Compound, Symmetry, System, Theory, Result
ZnGaNO, "Pmc2₁, no. 26", -, DFT (r2SCAN), "κ_l,avg (300 K) 38.43 W/m-K; average lattice thermal conductivity of the isotopically pure crystal at room temperature 40.12 W/m-K"
Mg3ZnO4, C2/m, -, PET-OMat-S (machine-learned potential), "κ_l,avg (300 K) 10.79 W/m-K; average lattice thermal conductivity of the isotopically pure crystal at room temperature 11.12 W/m-K"
KMgP, P4/nmm, -, DFT (r2SCAN), "κ_l,avg (300 K) 4.812 W/m-K; lattice thermal conductivity perpendicular to the c axis at room temperature 6.146 W/m-K; phonon thermal conductivity along the c-axis at room temperature 2.145 W/m-K; average lattice thermal conductivity of the isotopically pure crystal at room temperature 4.895 W/m-K"
ordered Ge₀.₅Si₀.₅O₂, "Cmmm, no. 65", at 3 GPa, PET-OMat-S (machine-learned potential), "κ_l,avg (300 K) 45.27 W/m-K; average lattice thermal conductivity of the isotopically pure crystal at room temperature 47.24 W/m-K"
ordered Ga₀.₂Al₀.₈N, "I4/m, no. 87", at 16 GPa, PET-OMat-S+D3(BJ) (machine-learned potential), "κ_l,avg (300 K) 47.38 W/m-K; lattice thermal conductivity perpendicular to the c axis at room temperature 44.12 W/m-K; phonon thermal conductivity along the c-axis at room temperature 53.90 W/m-K; average lattice thermal conductivity of the isotopically pure crystal at room temperature 47.87 W/m-K"
Ga₃AsSb₂, "P6₃mc, no. 186", -, PET-OMat-S (machine-learned potential), "κ_l,avg (300 K) 12.85 W/m-K; lattice thermal conductivity perpendicular to the c axis at room temperature 14.15 W/m-K; phonon thermal conductivity along the c-axis at room temperature 10.26 W/m-K; average lattice thermal conductivity of the isotopically pure crystal at room temperature 13.05 W/m-K"
ordered Ga₀.₅Al₀.₅P, "P4̄m2, no. 115", ε_biax = +0.5% in the (001) plane, PET-OMAD-S (machine-learned potential), "κ_l,avg (300 K) 42.34 W/m-K; lattice thermal conductivity perpendicular to the c axis at room temperature 45.08 W/m-K; phonon thermal conductivity along the c-axis at room temperature 36.84 W/m-K; average lattice thermal conductivity of the isotopically pure crystal at room temperature 43.25 W/m-K"
ordered Sn₀.₂₅Si₀.₇₅O₂, "C2/m, no. 12", -, PET-OMAD-S (machine-learned potential), "κ_l,avg (300 K) 18.23 W/m-K; average lattice thermal conductivity of the isotopically pure crystal at room temperature 18.75 W/m-K"